Relaxed structures from a DFT study of these cases:
- C on O's site with added H near the interface of amorphous SiO2 on amorphous InGaZnO4
- C on O's site near the interface of amorphous SiO2 on amorphous InGaZnO4

They can include metastable forms and reference structures, such as a clean host or a free molecule. Learned potentials proposed many of the starting structures, and made any amorphous part.

A periodic cell (CGa20HIn20O149Si35Zn20, charge +3), relaxed in r2SCAN:
246
Lattice="11 0 0 0 11 0 0 0 26.3236" pbc="T T T"
Si 9.332 10.06 0.144
O 4.737 10.239 0.142
O 7.639 9.915 0.247
O 6.753 1.858 0.387
O 9.784 0.519 0.532
Zn 8.885 2.13 0.523
O 1.568 7.442 0.479
O 4.668 3.681 0.57
Zn 0.439 5.78 0.6
Ga 6.3 0.129 0.734
O 2.171 2.466 0.753
O 2.069 10.357 0.821
In 5.386 5.746 0.859
O 9.519 6.024 0.972
O 6.521 7.487 1.176
O 10.027 9.005 1.198
In 8.533 7.586 1.76
Ga 0.97 8.707 1.821
Zn 3.047 3.828 1.968
O 9.146 3.235 2.111
In 1.914 0.957 2.197
O 1.128 4.706 2.195
O 6.089 10.805 2.52
Zn 4.684 9.352 2.611
O 4.354 5.361 2.674
Ga 10.777 3.57 2.837
O 2.835 8.415 2.779
O 0.146 7.417 3.026
O 6.079 2.81 3.22
O 0.773 10.171 3.187
Zn 7.921 2.404 3.266
O 3.535 10.923 3.323
O 0.516 1.98 3.374
O 3.198 2.54 3.502
O 8.199 8.526 3.595
Zn 3.779 6.966 3.711
Ga 5.601 4.484 3.779
Zn 7.484 10.285 3.818
O 7.058 5.607 3.884
Zn 0.945 5.868 3.884
In 5.057 1.191 4.021
Ga 2.334 9.741 4.087
O 8.593 0.859 4.195
O 5.218 8.235 4.249
O 10.472 4.451 4.51
In 10.055 8.148 4.603
In 10.665 0.575 4.668
Zn 6.932 7.406 4.77
O 2.552 6.109 4.975
Ga 2.564 2.151 5.192
In 8.499 4.875 5.233
O 6.285 10.913 5.311
O 1.702 0.546 5.492
O 4.854 4.546 5.479
O 7.342 3.194 5.714
O 8.752 6.887 5.742
O 2.778 9.034 5.686
O 10.259 9.824 5.699
Zn 5.087 9.362 5.911
O 4.246 1.78 5.954
O 0.365 7.061 5.97
In 7.896 1.19 6.305
Zn 10.851 3.524 6.323
Ga 3.236 4.923 6.295
O 10.047 1.754 6.408
O 1.885 3.52 6.357
Ga 2.078 7.51 6.471
Ga 5.763 3.561 6.784
O 6.313 8.014 6.886
O 9.484 4.73 7.242
Ga 10.155 6.515 7.235
In 2.099 10.464 7.294
O 3.335 6.431 7.434
Zn 10.026 9.856 7.566
O 4.336 10.131 7.6
Ga 4.572 0.971 7.694
O 6.188 1.893 7.666
O 8.143 10.569 7.735
O 4.005 3.873 7.895
O 6.507 4.991 7.862
Zn 5.322 6.666 7.934
Ga 7.532 8.862 7.921
O 1.727 8.543 8.1
O 9.302 7.939 8.19
O 2.796 1.258 8.334
Zn 10.328 1.607 8.445
Ga 2.346 3.045 8.385
O 0.339 10.909 8.427
O 0.52 6.116 8.624
O 8.531 2.382 8.685
Ga 8.002 4.18 8.672
O 0.523 3.212 8.843
In 2.377 7.023 9.425
Ga 6.89 1.581 9.453
Ga 10.824 4.757 9.633
O 4.652 7.599 9.578
O 5.155 0.665 9.67
Zn 4.784 4.101 9.769
O 8.966 5.37 9.802
O 7.383 8.604 9.794
In 4.708 9.627 9.796
Ga 8.795 7.244 9.876
Zn 0.848 9.749 10.046
O 6.6 3.408 10.11
O 3.073 3.139 10.248
O 2.756 10.174 10.504
O 3.576 5.622 10.62
In 3.002 1.179 10.784
O 10.405 10.8 10.867
O 7.579 0.799 10.992
O 1.46 8.106 11.069
In 8.53 9.944 11.201
O 0.526 5.147 11.307
O 9.469 7.908 11.395
Ga 4.833 6.758 11.499
O 9.682 2.787 11.564
Zn 2.339 4.36 11.568
H 7.606 6.635 11.703
C 6.696 6.033 11.906
Ga 10.621 1.221 12.04
In 7.65 2.71 11.982
O 1.377 1.835 12.147
O 4.726 8.609 12.05
In 0.199 7.106 12.418
O 3.843 0.449 12.54
O 6.901 4.965 12.477
O 5.684 2.54 12.709
Zn 10.61 4.086 12.701
In 2.735 9.26 12.703
O 7.557 9.559 13.024
O 4.283 5.727 13.216
O 9.823 0.157 13.44
Si 4.883 1.282 13.431
O 2.109 4.395 13.536
O 2.047 7.128 13.536
O 10.037 5.726 13.63
Ga 5.71 9.224 13.606
O 1.305 10.352 13.735
Zn 8.513 8.067 13.833
O 10.374 8.525 13.819
O 5.905 0.169 13.993
Si 2.841 5.812 14.009
Zn 7.851 0.282 14.119
O 8.128 2.236 14.086
O 10.757 2.772 14.142
In 1.855 2.242 14.2
In 5.201 4.047 14.194
Si 10.801 10.045 14.2
O 6.525 7.614 14.262
O 4.034 2.255 14.463
O 4.025 9.236 14.545
Si 9.395 2.681 15.036
Si 9.69 5.598 15.223
O 6.412 5.102 15.336
Si 6.841 6.613 15.527
O 8.519 6.728 15.484
O 9.065 4.163 15.575
O 3.281 5.693 15.566
O 10.377 10.21 15.764
O 10.998 5.816 16.126
Si 3.939 9.645 16.138
O 1.71 2.016 16.169
O 9.606 1.681 16.277
O 5.346 10.372 16.446
O 7.843 10.844 16.39
O 2.691 10.588 16.486
Si 9.449 0.132 16.71
O 4.332 3.743 16.884
O 6.354 7.267 16.898
Si 3.444 5.096 17.078
O 3.945 8.344 17.081
Si 2.305 0.994 17.239
O 6.14 1.766 17.227
Si 6.454 0.171 17.262
O 1.957 4.841 17.644
Si 0.488 5.542 17.651
Si 4.859 2.553 17.88
Si 5.062 7.467 17.862
O 3.65 1.501 18.014
O 4.302 6.049 18.061
O 9.768 10.828 18.241
O 0.595 7.011 18.309
O 1.207 0.755 18.392
O 10.445 4.608 18.459
O 6.53 10.635 18.781
Si 10.799 0.706 19.161
O 5.693 8.143 19.194
O 10.016 2.115 19.289
O 5.325 3.192 19.288
O 2.624 8.133 19.62
Si 10.281 3.631 19.749
Si 1.185 7.398 19.754
Si 5.875 9.627 19.879
O 4.356 10.009 20.304
O 3.124 3.984 20.405
O 0.184 8.41 20.515
O 0.06 0.039 20.593
O 0.642 3.555 20.594
Si 4.714 3.888 20.614
O 1.397 6.048 20.602
O 9.095 4.178 20.727
O 5.229 5.415 20.82
Si 3.339 8.888 20.873
Si 1.782 4.559 21.071
O 6.729 9.69 21.24
Si 0.582 9.731 21.379
O 2.179 9.677 21.675
O 4.074 7.725 21.761
O 5.047 3.019 21.932
Si 4.993 6.425 22.066
Si 8.845 3.964 22.312
O 6.469 6.924 22.458
O 7.593 2.993 22.558
O 1.914 4.608 22.675
Si 6.769 10.337 22.749
O 6.093 0.807 22.782
O 10.872 9.723 22.809
Si 6.138 2.401 22.947
O 8.894 7.999 22.892
O 10.216 3.438 22.987
O 8.528 5.376 23.125
O 8.352 10.567 23.071
O 4.342 5.54 23.289
Si 7.833 6.862 23.273
Si 9.438 9.437 23.441
O 6.084 9.391 23.849
Si 2.903 5.016 23.868
O 5.764 2.823 24.481
Si 10.607 3.405 24.563
O 2.318 6.323 24.65
O 0.758 2.304 24.834
O 2.973 3.681 24.813
O 7.549 6.92 24.885
O 9.676 9.418 25.031
O 2.848 9.056 25.063
O 3.012 0.884 25.177
O 10.926 4.877 25.211
O 9.145 3.122 25.265
Si 2.264 2.34 25.446
In 8.721 5.22 25.593
Si 2.743 7.524 25.644
In 6.132 8.432 25.614
Si 3.146 10.424 25.913
Si 5.96 3.161 26.049
O 4.296 7.202 26.103
O 6.882 4.508 26.274

A periodic cell (CGa20HIn20O149Si35Zn20, charge +3), relaxed in r2SCAN:
246
Lattice="11 0 0 0 11 0 0 0 26.3236" pbc="T T T"
Si 9.327 10.06 0.145
O 4.744 10.244 0.132
O 7.635 9.919 0.256
O 6.75 1.863 0.379
O 9.783 0.52 0.521
Zn 8.883 2.131 0.525
O 1.575 7.447 0.491
O 4.668 3.686 0.569
Zn 0.441 5.787 0.608
Ga 6.298 0.137 0.74
O 2.173 2.469 0.76
O 2.078 10.362 0.828
In 5.392 5.75 0.863
O 9.521 6.026 0.981
O 6.532 7.487 1.174
O 10.03 9.008 1.198
In 8.539 7.59 1.775
Ga 0.976 8.712 1.835
Zn 3.053 3.834 1.973
O 9.151 3.23 2.116
In 1.916 0.961 2.204
O 1.132 4.711 2.2
O 6.088 10.818 2.526
Zn 4.684 9.366 2.628
O 4.364 5.366 2.683
Ga 10.782 3.574 2.842
O 2.835 8.427 2.795
O 0.149 7.422 3.039
O 6.089 2.82 3.233
O 0.778 10.182 3.189
Zn 7.929 2.403 3.278
O 3.537 10.935 3.333
O 0.52 1.985 3.383
O 3.204 2.556 3.512
O 8.204 8.538 3.607
Zn 3.787 6.975 3.715
Ga 5.612 4.495 3.792
Zn 7.479 10.292 3.83
O 7.073 5.614 3.88
Zn 0.953 5.871 3.892
In 5.058 1.206 4.033
Ga 2.333 9.759 4.103
O 8.595 0.86 4.215
O 5.222 8.248 4.255
O 10.479 4.455 4.513
In 10.056 8.142 4.622
In 10.669 0.578 4.679
Zn 6.934 7.408 4.773
O 2.563 6.118 4.982
Ga 2.566 2.167 5.202
In 8.509 4.88 5.24
O 6.28 10.926 5.321
O 1.716 0.554 5.491
O 4.886 4.584 5.503
O 7.345 3.209 5.735
O 8.749 6.891 5.748
O 2.785 9.042 5.7
O 10.316 9.814 5.712
Zn 5.088 9.377 5.926
O 4.252 1.81 5.963
O 0.372 7.041 5.989
In 7.894 1.202 6.328
Zn 10.857 3.532 6.331
Ga 3.252 4.934 6.302
O 10.05 1.763 6.411
O 1.891 3.539 6.367
Ga 2.08 7.518 6.476
Ga 5.78 3.585 6.813
O 6.302 8.005 6.88
O 9.489 4.727 7.248
Ga 10.173 6.494 7.261
In 2.103 10.474 7.3
O 3.344 6.446 7.442
Zn 10.029 9.846 7.575
O 4.337 10.17 7.612
Ga 4.564 1.014 7.704
O 6.194 1.91 7.692
O 8.148 10.543 7.716
O 4.019 3.893 7.906
O 6.513 4.982 7.95
Ga 7.541 8.835 7.907
Zn 5.327 6.674 7.953
O 1.713 8.547 8.114
O 9.303 7.912 8.187
O 2.783 1.287 8.334
Zn 10.336 1.604 8.439
Ga 2.358 3.08 8.403
O 0.348 10.915 8.409
O 8.528 2.359 8.693
Ga 8.024 4.16 8.737
O 0.547 6.093 8.665
O 0.53 3.201 8.862
In 2.388 7.014 9.417
Ga 6.886 1.596 9.493
O 4.633 7.681 9.561
O 5.115 0.741 9.694
Ga 10.879 4.736 9.697
Zn 4.836 4.136 9.798
O 9.023 5.329 9.833
O 7.37 8.554 9.77
In 4.688 9.714 9.818
Ga 8.761 7.192 9.863
Zn 0.823 9.703 10.023
O 6.621 3.393 10.204
O 3.084 3.173 10.261
O 2.7 10.198 10.499
O 3.677 5.655 10.604
In 2.935 1.207 10.75
O 10.325 10.736 10.773
O 7.531 0.767 11.025
O 1.508 8.066 11.106
In 8.473 9.883 11.189
O 9.54 7.872 11.306
O 0.634 5.055 11.376
Ga 4.776 6.993 11.422
O 6.506 6.107 11.511
O 9.585 2.746 11.582
Zn 2.505 4.413 11.638
Ga 10.497 1.155 11.942
O 4.766 8.859 11.945
O 1.267 1.726 12.085
In 7.544 2.628 12.104
H 7.896 5.065 12.44
C 7.415 6.092 12.373
In 0.197 7.045 12.431
O 3.681 0.534 12.592
Zn 10.673 3.931 12.698
In 2.701 9.257 12.684
O 5.557 2.629 12.875
O 7.53 9.428 12.979
O 4.417 6.528 13.181
O 9.765 0.056 13.359
Zn 8.312 7.673 13.41
Si 4.82 1.265 13.476
O 2.832 4.542 13.544
O 10.139 5.585 13.612
Ga 5.682 9.224 13.613
O 1.943 7.22 13.662
O 5.909 0.144 13.847
O 10.244 8.425 13.751
O 1.214 10.323 13.789
Si 3.086 6.139 13.986
Zn 7.845 0.13 14.114
O 8.158 2.094 14.108
O 10.822 2.637 14.142
In 1.762 1.511 14.154
Si 10.665 9.916 14.16
In 4.769 3.92 14.54
O 3.934 9.328 14.517
O 3.931 1.984 14.654
O 6.38 7.899 14.68
O 6.346 5.144 14.76
Si 9.44 2.583 15.017
Si 9.653 5.528 15.171
O 8.437 6.602 15.334
O 9.074 4.07 15.517
Si 6.769 6.543 15.452
O 3.477 5.881 15.576
O 10.274 10.125 15.723
O 1.595 1.748 16.127
O 10.893 5.832 16.137
Si 3.975 9.623 16.134
O 9.643 1.626 16.293
O 5.296 10.517 16.36
O 7.814 10.859 16.392
Si 9.43 0.083 16.707
O 2.689 10.422 16.674
O 4.352 3.836 16.817
O 6.368 6.683 17.007
O 4.219 8.291 16.989
Si 3.419 5.202 17.071
Si 6.425 0.218 17.231
O 6.13 1.825 17.217
Si 2.275 0.889 17.284
O 1.919 4.834 17.49
Si 0.438 5.522 17.62
Si 4.832 2.592 17.844
O 3.607 1.57 17.944
Si 5.167 7.333 17.88
O 4.16 6.08 18.193
O 9.793 10.777 18.228
O 0.578 6.971 18.309
O 1.234 0.731 18.502
O 10.456 4.553 18.456
O 6.488 10.645 18.735
O 5.823 8.102 19.149
Si 10.781 0.665 19.185
O 5.273 3.246 19.242
O 9.994 2.074 19.301
O 2.597 8.107 19.591
Si 10.274 3.591 19.753
Si 1.166 7.365 19.75
Si 5.895 9.598 19.835
O 4.359 9.944 20.222
O 3.105 3.971 20.433
O 0.173 8.375 20.522
O 0.632 3.517 20.607
Si 4.697 3.893 20.61
O 1.379 6.018 20.602
O 10.987 10.995 20.625
O 9.093 4.157 20.726
O 5.224 5.412 20.816
Si 3.325 8.864 20.831
Si 1.756 4.536 21.092
O 6.725 9.7 21.208
Si 0.571 9.698 21.385
O 2.179 9.677 21.63
O 4.063 7.715 21.733
O 5.067 3 21.899
Si 4.981 6.42 22.061
Si 8.845 3.958 22.313
O 6.454 6.919 22.461
O 7.601 2.979 22.565
O 1.884 4.603 22.695
Si 6.786 10.33 22.726
O 6.102 0.797 22.782
O 10.898 9.668 22.833
Si 6.142 2.392 22.941
O 8.887 7.987 22.884
O 10.216 3.442 22.994
O 8.374 10.557 23.028
O 8.516 5.37 23.115
O 4.321 5.532 23.275
Si 7.823 6.854 23.27
Si 9.442 9.42 23.435
O 6.117 9.377 23.832
Si 2.888 5.018 23.875
O 5.754 2.824 24.47
Si 10.605 3.412 24.57
O 2.318 6.329 24.658
O 0.755 2.309 24.844
O 2.969 3.684 24.82
O 7.547 6.916 24.882
O 9.65 9.411 25.029
O 2.849 9.06 25.067
O 3.01 0.889 25.18
O 10.925 4.885 25.215
O 9.145 3.13 25.271
Si 2.262 2.342 25.454
In 8.721 5.227 25.601
In 6.141 8.44 25.614
Si 2.747 7.529 25.652
Si 3.149 10.428 25.916
Si 5.955 3.164 26.039
O 4.302 7.206 26.104
O 6.878 4.511 26.262

A periodic cell (CGa20HIn20O149Si35Zn20, net moment 1 μB), relaxed in r2SCAN:
246
Lattice="11 0 0 0 11 0 0 0 26.3236" pbc="T T T"
O 6.892 4.54 0.003
Si 9.326 10.074 0.108
O 4.761 10.287 0.051
O 7.635 9.966 0.173
O 9.776 0.547 0.431
O 6.726 1.885 0.39
O 1.558 7.471 0.511
Zn 8.843 2.138 0.606
O 4.649 3.753 0.555
Zn 0.469 5.776 0.579
Ga 6.284 0.151 0.721
O 2.173 2.503 0.714
O 2.107 10.431 0.797
In 5.418 5.792 0.939
O 9.567 6.015 0.997
O 6.669 7.455 1.15
O 10.007 9.031 1.176
In 8.657 7.557 1.915
Ga 0.923 8.713 1.9
Zn 2.996 3.878 1.974
In 1.892 1.005 2.185
O 9.029 3.24 2.169
O 1.063 4.728 2.188
O 6.058 10.777 2.481
O 4.295 5.403 2.67
Zn 4.618 9.372 2.695
Ga 10.677 3.616 2.847
O 2.709 8.454 2.822
O 5.99 2.845 3.141
O 10.952 7.472 3.082
O 0.733 10.244 3.122
O 0.425 2.01 3.293
O 3.513 10.926 3.306
O 3.123 2.53 3.427
Zn 7.851 2.495 3.471
Zn 3.658 6.991 3.744
O 8.165 8.546 3.674
Ga 5.547 4.508 3.781
O 7.007 5.632 3.897
Zn 0.796 5.902 3.9
Zn 7.403 10.283 3.856
In 5.033 1.202 3.988
Ga 2.244 9.85 4.142
O 8.555 0.824 4.213
O 5.134 8.215 4.246
O 10.346 4.532 4.481
In 10.639 0.606 4.638
In 9.96 8.177 4.793
O 2.412 6.135 4.927
Zn 6.826 7.405 4.87
Ga 2.555 2.212 5.167
O 6.16 10.881 5.265
O 1.75 0.555 5.364
O 4.755 4.589 5.439
In 8.387 4.945 5.369
O 7.291 3.146 5.538
O 2.65 9.003 5.687
O 8.586 6.96 5.848
O 10.592 9.839 5.76
O 4.266 1.901 5.884
Zn 5.017 9.307 5.961
O 0.188 6.989 6.096
O 1.844 3.567 6.242
In 7.922 1.231 6.33
O 10.11 1.857 6.293
Zn 10.861 3.655 6.298
Ga 3.144 4.975 6.287
Ga 1.893 7.524 6.497
Ga 5.624 3.498 6.707
O 6.21 7.935 6.929
In 1.978 10.48 7.235
O 9.449 4.769 7.268
O 3.015 6.393 7.434
O 8.184 10.5 7.447
Ga 10.001 6.619 7.502
Ga 4.491 0.959 7.635
O 6.133 1.82 7.566
O 6.593 4.896 7.62
Zn 10.052 9.804 7.635
O 4.231 10.137 7.552
O 3.977 3.884 7.88
Ga 7.51 8.835 7.863
O 2.72 1.271 8.107
O 1.547 8.618 8.15
Zn 10.355 1.652 8.318
O 9.204 8.115 8.275
O 8.483 2.225 8.428
Zn 5.686 6.627 8.374
Ga 2.378 3.008 8.471
O 0.304 10.986 8.475
Ga 7.968 4.03 8.556
O 0.545 3.237 8.774
O 0.352 6.155 8.782
Ga 6.808 1.46 9.346
In 2.27 6.985 9.379
O 4.327 7.66 9.485
O 5.016 0.724 9.623
O 6.837 9.116 9.569
Ga 10.781 4.679 9.671
Zn 4.8 4.123 9.784
In 4.746 9.634 9.752
O 6.582 3.304 9.884
O 8.942 4.864 9.908
Zn 0.952 9.714 10.021
O 3.116 3.014 10.251
O 6.289 6.16 10.347
O 3.469 5.547 10.499
O 7.671 0.715 10.787
In 8.377 9.679 10.832
O 2.834 10.195 10.768
O 10.336 10.376 10.921
In 3.267 1.171 11.111
O 1.397 8.02 11.084
Ga 7.936 5.847 11.175
Ga 4.758 6.76 11.272
O 0.508 4.955 11.36
Zn 2.375 4.297 11.519
O 9.629 2.492 11.619
O 9.026 7.288 11.582
In 7.546 2.672 11.757
Ga 10.588 0.928 11.907
O 1.275 1.682 12.035
O 4.766 8.592 11.982
O 5.542 2.145 12.172
In 0.147 6.909 12.359
Zn 10.523 3.841 12.647
C 7.325 4.709 12.702
In 2.704 8.923 12.736
O 7.583 9.465 12.745
H 6.413 5.29 12.933
O 4.516 5.982 12.991
O 3.543 0.981 13.243
O 2.527 4.215 13.444
O 2.096 6.888 13.45
Zn 8.498 7.875 13.429
O 9.92 0.077 13.499
Si 5.096 1.401 13.537
Ga 5.771 9.137 13.495
O 5.961 0.031 13.739
Zn 7.924 0.152 13.725
O 10.116 5.498 13.671
O 10.35 8.371 13.713
O 1.34 10.099 13.762
Si 3.171 5.702 13.859
In 1.941 2.156 14.033
O 10.874 2.743 14.235
Si 10.818 9.852 14.176
O 8.196 2.034 14.292
O 6.735 7.705 14.353
O 4.117 9.146 14.535
In 6.742 3.697 14.673
O 5.221 2.385 14.79
Si 9.552 2.495 15.109
Si 9.752 5.451 15.246
O 3.472 5.686 15.459
O 9.029 3.999 15.594
O 8.675 6.619 15.583
O 6.348 5.35 15.714
Si 7.03 6.777 15.671
O 10.375 9.98 15.752
O 2.118 2.119 16.02
O 0.082 5.58 16.126
Si 4.062 9.696 16.076
O 9.85 1.516 16.344
O 5.411 10.558 16.322
O 2.771 10.595 16.421
O 7.938 10.781 16.546
Si 9.549 10.96 16.727
O 4.47 3.749 17.021
Si 3.659 5.137 16.968
O 6.598 7.58 16.998
Si 2.489 1.042 17.128
O 4.128 8.503 17.159
Si 6.528 0.185 17.275
O 6.339 1.803 17.371
O 2.169 4.942 17.613
Si 0.644 5.465 17.63
Si 4.983 2.538 17.937
O 4.508 6.125 17.945
Si 5.229 7.561 17.874
O 3.81 1.434 18.009
O 1.3 0.911 18.215
O 0.591 6.961 18.263
O 9.979 10.693 18.25
O 10.665 4.49 18.486
O 6.448 10.592 18.78
Si 10.973 0.68 19.076
O 10.11 2.032 19.31
O 5.73 8.106 19.326
O 5.383 3.101 19.406
O 2.612 8.075 19.618
Si 1.157 7.364 19.712
Si 10.392 3.544 19.771
Si 5.856 9.623 19.926
O 3.155 4.04 20.418
O 4.326 9.957 20.366
O 0.362 0.032 20.492
O 0.17 8.396 20.474
O 1.316 6.009 20.569
O 0.703 3.479 20.702
Si 4.731 3.85 20.665
O 9.157 4.102 20.686
O 5.32 5.346 20.877
Si 3.339 8.791 20.886
Si 1.801 4.57 21.094
Si 0.628 9.698 21.345
O 6.724 9.766 21.271
O 4.07 7.625 21.754
O 2.185 9.512 21.754
O 4.97 2.986 22.01
Si 5.05 6.385 22.087
Si 8.842 3.951 22.269
O 6.503 6.962 22.438
O 7.551 3.021 22.504
O 1.958 4.717 22.686
O 10.829 9.805 22.72
Si 6.756 10.353 22.799
O 6.083 0.823 22.887
O 8.92 8.024 22.852
Si 6.122 2.423 22.99
O 10.17 3.4 23.003
O 8.557 5.393 23.011
O 8.338 10.591 23.113
Si 7.878 6.865 23.234
O 4.413 5.538 23.342
Si 9.442 9.461 23.422
Si 2.955 5.043 23.899
O 6.089 9.353 23.854
O 5.797 2.9 24.506
Si 10.581 3.416 24.577
O 2.392 6.326 24.728
O 0.753 2.331 24.811
O 2.99 3.672 24.774
O 7.604 6.904 24.841
O 9.712 9.408 25.003
O 3.007 0.908 25.113
O 2.845 9.068 25.072
O 10.917 4.908 25.169
O 9.145 3.147 25.326
Si 2.262 2.352 25.422
In 8.72 5.243 25.648
Si 2.768 7.561 25.712
In 6.202 8.438 25.651
Si 3.162 10.461 25.889
Si 5.956 3.209 26.086
O 4.321 7.274 26.199

A periodic cell (CGa20HIn20O149Si35Zn20, charge +2, net moment 1 μB), relaxed in r2SCAN:
246
Lattice="11 0 0 0 11 0 0 0 26.3236" pbc="T T T"
Si 9.326 10.055 0.137
O 4.777 10.276 0.061
O 7.636 9.952 0.237
O 6.751 1.883 0.367
O 9.799 0.521 0.469
Zn 8.877 2.123 0.527
O 4.672 3.719 0.544
O 1.576 7.475 0.51
Zn 0.468 5.792 0.573
Ga 6.295 0.158 0.729
O 2.186 2.496 0.727
O 2.136 10.412 0.809
In 5.417 5.775 0.886
O 9.559 6.011 0.991
O 6.624 7.464 1.16
O 10.02 9.011 1.2
In 8.609 7.554 1.876
Ga 0.948 8.71 1.893
Zn 3.053 3.861 1.955
O 9.125 3.21 2.117
In 1.93 0.987 2.184
O 1.117 4.723 2.177
O 6.06 10.818 2.505
O 4.34 5.399 2.677
Zn 4.622 9.39 2.675
Ga 10.754 3.59 2.822
O 2.74 8.454 2.846
O 0.037 7.445 3.092
O 0.766 10.247 3.132
O 6.071 2.862 3.195
Zn 7.912 2.431 3.337
O 0.531 2.024 3.378
O 3.522 10.938 3.359
O 3.201 2.556 3.466
Zn 3.714 6.995 3.736
O 8.193 8.531 3.681
Ga 5.601 4.531 3.786
Zn 7.434 10.279 3.825
O 7.065 5.655 3.883
Zn 0.891 5.874 3.856
In 5.053 1.234 4.001
O 8.584 0.831 4.199
O 5.17 8.252 4.249
Ga 2.264 9.831 4.168
O 10.429 4.48 4.487
In 10.659 0.577 4.616
Zn 6.869 7.419 4.845
In 10 8.104 4.766
O 2.461 6.136 4.973
Ga 2.563 2.176 5.164
In 8.473 4.922 5.273
O 6.234 10.942 5.291
O 1.746 0.543 5.452
O 4.853 4.638 5.484
O 7.321 3.199 5.676
O 2.706 9.008 5.727
O 10.622 9.784 5.697
O 4.266 1.878 5.933
O 8.653 6.927 5.891
Zn 5.076 9.367 5.933
O 0.245 6.978 6.151
In 7.859 1.188 6.317
O 1.867 3.53 6.319
Zn 10.843 3.516 6.267
Ga 3.196 4.95 6.271
O 10.049 1.722 6.385
Ga 1.964 7.509 6.511
Ga 5.729 3.562 6.767
O 6.214 7.955 6.893
O 9.454 4.662 7.237
In 2.086 10.45 7.305
O 3.243 6.433 7.438
O 8.179 10.339 7.442
Ga 10.058 6.461 7.473
Zn 10.043 10.099 7.46
O 4.328 10.162 7.586
Ga 4.554 0.998 7.655
O 6.184 1.89 7.658
O 3.999 3.903 7.873
O 6.516 4.916 7.924
Zn 5.242 6.627 7.953
Ga 7.522 8.697 7.953
O 1.605 8.555 8.174
O 2.779 1.266 8.271
Zn 10.343 1.646 8.433
Ga 2.372 3.053 8.372
O 0.358 10.966 8.471
O 8.485 2.242 8.633
Ga 8.071 4.072 8.623
O 8.9 7.513 8.56
O 0.562 3.162 8.833
O 0.486 6.068 8.771
In 2.319 6.997 9.435
Ga 6.816 1.608 9.502
O 4.503 7.651 9.553
O 5.069 0.784 9.656
O 7.001 9.011 9.724
Zn 4.809 4.126 9.764
Ga 10.928 4.625 9.756
In 4.909 9.688 9.775
O 9.11 4.979 9.895
Zn 0.858 9.645 10.007
O 3.086 3.11 10.224
O 6.601 3.392 10.223
Ga 8.419 6.731 10.208
O 2.762 10.117 10.475
O 3.599 5.6 10.581
In 3.013 1.135 10.691
O 10.334 10.55 10.876
O 7.51 0.76 11.012
In 8.397 9.831 11.09
O 1.481 8.034 11.219
O 0.649 4.965 11.436
Ga 4.532 7.051 11.404
C 7.131 5.83 11.482
O 9.23 7.683 11.549
O 9.66 2.624 11.591
Zn 2.501 4.317 11.617
Ga 10.578 1.045 11.932
O 5.995 5.944 11.941
O 4.942 8.904 11.879
O 1.343 1.629 12.119
In 7.606 2.584 12.077
H 7.773 5.122 12.064
In 0.14 6.968 12.447
O 3.852 0.463 12.491
In 2.843 9.332 12.6
Zn 10.612 3.914 12.719
O 5.644 2.584 12.918
O 3.611 7.095 13.044
O 7.655 9.547 13.034
O 3.186 4.49 13.42
O 9.956 0.141 13.503
Si 4.885 1.219 13.462
O 9.807 5.53 13.542
Ga 5.768 9.277 13.547
Zn 8.523 7.909 13.605
O 10.407 8.474 13.796
O 5.989 0.154 13.942
O 1.382 10.31 13.885
Si 2.858 6.015 14.001
O 1.338 6.372 14.013
Zn 7.956 0.2 14.099
O 8.237 2.13 14.114
In 1.766 1.535 14.205
O 10.893 2.768 14.242
Si 10.824 9.953 14.242
O 6.415 7.688 14.254
O 4.032 9.392 14.496
O 3.933 1.896 14.617
In 4.845 3.818 14.563
O 6.364 5.073 14.832
Si 9.489 2.616 15.066
Si 9.566 5.506 15.158
Si 6.739 6.537 15.34
O 8.405 6.659 15.325
O 3.55 5.839 15.507
O 9.027 4.062 15.621
O 10.377 10.108 15.805
O 10.778 5.857 16.142
Si 3.986 9.667 16.103
O 1.651 1.875 16.181
O 9.704 1.615 16.311
O 5.372 10.416 16.445
O 7.874 10.855 16.429
O 2.726 10.529 16.601
Si 9.488 0.078 16.74
O 4.349 3.808 16.818
O 6.301 6.931 16.835
Si 3.44 5.204 17.015
O 4.048 8.314 16.969
O 6.136 1.815 17.192
Si 6.479 0.214 17.252
Si 2.306 0.949 17.297
O 1.919 4.897 17.41
Si 0.427 5.56 17.575
Si 5.1 7.416 17.803
Si 4.86 2.592 17.855
O 3.639 1.574 18.008
O 4.212 6.08 18.124
O 0.59 7.009 18.272
O 9.817 10.785 18.274
O 1.264 0.72 18.504
O 10.501 4.579 18.465
O 6.54 10.708 18.783
O 5.785 8.168 19.07
Si 10.818 0.679 19.206
O 5.322 3.26 19.24
O 10.045 2.095 19.303
O 2.621 8.139 19.567
Si 1.188 7.394 19.711
Si 10.312 3.615 19.753
Si 5.903 9.63 19.825
O 4.37 9.982 20.225
O 3.131 3.98 20.418
O 1.414 6.04 20.547
O 0.2 8.399 20.499
O 0.659 3.545 20.623
Si 4.723 3.899 20.605
O 0.03 0.022 20.652
O 9.113 4.162 20.712
O 5.242 5.419 20.811
Si 3.347 8.883 20.818
Si 1.79 4.572 21.076
O 6.728 9.679 21.204
Si 0.595 9.705 21.391
O 2.201 9.676 21.637
O 4.09 7.727 21.703
O 5.081 2.997 21.891
Si 5.007 6.436 22.051
Si 8.856 3.957 22.299
O 6.483 6.932 22.43
O 7.614 2.97 22.54
O 1.914 4.684 22.674
Si 6.805 10.319 22.721
O 6.122 0.79 22.776
O 10.919 9.656 22.836
Si 6.158 2.387 22.934
O 8.915 7.979 22.859
O 10.222 3.438 22.984
O 8.398 10.548 23.003
O 8.523 5.367 23.088
O 4.349 5.566 23.276
Si 7.844 6.854 23.252
Si 9.457 9.408 23.43
O 6.154 9.359 23.826
Si 2.913 5.053 23.875
O 5.772 2.834 24.455
Si 10.612 3.426 24.561
O 2.357 6.344 24.695
O 0.769 2.329 24.818
O 2.986 3.697 24.78
O 7.568 6.916 24.858
O 9.642 9.386 25.024
O 3.028 0.915 25.13
O 2.856 9.076 25.059
O 10.936 4.909 25.18
O 9.162 3.147 25.28
Si 2.277 2.36 25.426
In 8.731 5.245 25.616
In 6.192 8.454 25.636
Si 2.765 7.563 25.685
Si 3.177 10.46 25.886
Si 5.962 3.186 26.029
O 6.885 4.529 26.247
O 4.319 7.255 26.154
